Simulation summary

formula  space group  system  method  remark  result
titanium tantalum niobium sulfide TiTa2NbS8  P2/m  +5.4% shear strain between [100] and [001]  HISS  -  computed E_gap 0.00 eV
Sr-Fe-Sn compound SrFeSn3  I4mm  -  PBEsol+SOC  -  density of electronic states g(E) within roughly 0.2 eV on either side of the Fermi level 0.713 states/eV per atom; maximum local spin moment 1.677 μB; magnitude of the largest atomic orbital magnetic moment 0.064 μB
calcium lithium phosphide CaLiP  P6_3/mmc  -  PET-OMat-S (machine-learned potential)  without LO-TO splitting  top zone-centre optical mode 454 cm-1
barium lead telluride BaPb2Te3  P-3m1  -  LDA  -  average electron effective mass 0.17 m_e